When an adlayer of C2H5 on Ir(111) (1.03 nm² cell) is calculated with optB88-vdW//rev-vdW-DF2, the ΔE_f per adsorbate at 1.0 nm^-2 vs. CH4(g) and H2(g), mean is 0.75 eV, the ΔE_f per adsorbate at 1.9 nm^-2 vs. CH4(g) and H2(g), mean is 0.74 eV, the ΔE_f per adsorbate at 2.9 nm^-2 vs. CH4(g) and H2(g), mean is 0.73 eV, the ΔE_f per adsorbate at 3.9 nm^-2 vs. CH4(g) and H2(g), mean is 0.72 eV, the ΔE_f per adsorbate at 4.8 nm^-2 vs. CH4(g) and H2(g), mean is 0.80 eV and the ΔE_f per adsorbate at 5.8 nm^-2 vs. CH4(g) and H2(g), mean is 0.90 eV.
We ran rev-vdW-DF2 on an adlayer of CHC on Mo/Si-terminated tetragonal MoSi2(110) (1.25 nm² cell) (remark: not checked against measurements; the surface itself rearranges; at best metastable in rev-vdW-DF2) and found that its ΔE_f per adsorbate at 9.6 nm^-2 vs. CH4(g) and H2(g), mean is 3.83 eV.